When palladium ditelluride (PdTe2) [P-3m1] (under 1 GPa pressure) is calculated with GGA-PBEsol, the density is 8.514 g/cm³, the mean distance to the nearest neighbour is 2.692 Å and the shortest distance from Pd to another atom is 2.692 Å. As measured, PdTe2 (CdI2 type, P-3m1) at ambient pressure has a density of 8.29 g/cm³ (polycrystal).
When B2 WMo [Pm-3m] is calculated with GGA-PBE, the density is 14.60 g/cm³, the mean distance to the nearest neighbour is 2.745 Å, the lattice constant a is 3.169 Å and the shortest distance from W to another atom is 2.745 Å.
We ran GGA-PBEsol on CSi5 [P-3m1] and found that its density is 2.553 g/cm³, its mean distance to the nearest neighbour is 2.125 Å, its lattice constant a is 3.556 Å, its lattice constant c is 18.10 Å and its mean distance from the C site to its 4 nearest neighbours is 2.072 Å.
We ran GGA-PBE on Ca2AlTaO6 [P4/mmm] and found that its density is 5.371 g/cm³, its mean distance to the nearest neighbour is 2.054 Å, its lattice constant a is 3.908 Å, its lattice constant c is 7.776 Å and its mean distance from the Ca site to its 12 nearest neighbours is 2.773 Å.
When Lu2PdGa8 [P4/mmm] is calculated with GGA-PBE, the density is 8.242 g/cm³, the mean distance to the nearest neighbour is 2.781 Å, the lattice constant a is 4.309 Å, the lattice constant c is 11.01 Å and the mean distance from the Pd site to its 8 nearest neighbours is 2.583 Å.
We ran GGA-PBE on RuCo7 [Cmm2] and found that its density is 9.482 g/cm³, its mean distance to the nearest neighbour is 2.484 Å, its lattice constant a is 5.049 Å, its lattice constant b is 8.147 Å, its lattice constant c is 4.374 Å and its mean distance from the Ru site to its 12 nearest neighbours is 2.524 Å.
When tetragonal La2CoO4 [I4/mmm] is calculated with GGA-PBE, the density is 7.096 g/cm³, the mean distance to the nearest neighbour is 2.150 Å, the lattice constant a is 3.823 Å, the lattice constant c is 12.83 Å and the mean distance from the La site to its 9 nearest neighbours is 2.642 Å.
We ran GGA-PBEsol on Pb2HfSnO6 [P4/mmm] and found that its density is 9.792 g/cm³, its mean distance to the nearest neighbour is 2.207 Å, its lattice constant a is 4.103 Å, its lattice constant c is 8.133 Å and its mean distance from the Sn site to its 6 nearest neighbours is 2.042 Å.
When c-boron arsenide is calculated with r²SCAN, the density is 5.194 g/cm³, the mean distance to the nearest neighbour is 2.072 Å, the lattice constant a is 4.786 Å and the mean distance from the As site to its 4 nearest neighbours is 2.072 Å. When BAs (F-43m) is measured, the density is 5.22 g/cm³ (zincblende, 300 K) and a = 4.777 Å (cubic, 298 K).
We ran GGA-PBE on hexagonal close-packed iridium and found that its density is 21.89 g/cm³, its mean distance to the nearest neighbour is 2.736 Å, its lattice constant a is 2.749 Å, its lattice constant c is 4.456 Å and its mean distance from the Ir site to its 12 nearest neighbours is 2.742 Å. In experiments on Ir (Fm-3m), the density is 22.56 g/cm³ (at STP).
When Pb2TiCrO6 [P4/mmm] is calculated with GGA-PBE, the density is 8.382 g/cm³, the mean distance to the nearest neighbour is 2.110 Å, the lattice constant a is 3.920 Å, the lattice constant c is 7.866 Å and the mean distance from the Pb site to its 12 nearest neighbours is 2.775 Å.
When Sc2InGaN4 [C2] is calculated with GGA-PBE, the density is 5.947 g/cm³, the mean distance to the nearest neighbour is 2.216 Å, the lattice constant a is 6.391 Å, the lattice constant b is 12.82 Å, the lattice constant c is 5.511 Å and the β of the conventional cell is 125.1 °.